Computed values

Within r2SCAN, tetragonal CaLa2Pt2 [P4/mbm] is found to have a resistivity times mean free path along worst axis of 20.7 ×10⁻¹⁶ Ω m².

Within r2SCAN, K3IrO4 [I4/mmm] is found to have an energy above hull of 0.0 meV/atom, a cohesive energy of 4.02 eV/atom, a density of 4.42 g/cm³, a formation energy with spin-orbit coupling of -1.393 eV/atom and a cohesive energy with spin-orbit coupling of 3.93 eV/atom.

Within r2SCAN, orthorhombic Ti2AgGa3 [Imm2] is found to have a calculated band gap of 0.00 eV.

K5AuO2Te [P4/mmm] was studied in r2SCAN+rVV10, where its electron effective mass equals 0.96 m_e.